TaNbAsP3 [Cm] was studied in MACE-MPA-0 (machine-learned potential), where its ΔHf equals -0.63 eV per atom.

Ag3Cu [I4/mmm] was studied in r2SCAN+SOC, where its density of electronic states g(E) within roughly 0.2 eV on either side of the Fermi level equals 0.269 states/eV per atom and its Fermi velocity averaged over the Fermi surface equals 13.20 10⁵ m/s.

ordered Ba0.25Ca0.75Se [P4/mmm] was studied in DFT-HSE06, where its calculated lowest direct band-gap energy E_dir equals 2.878 eV.

Within PET-MAD-S 1.6 (machine-learned potential), ScPd2Sb [I4/mmm] (remark: without LO-TO splitting) is found to have a highest phonon wavenumber at q = 0 (without LO–TO splitting) of 213 1/cm.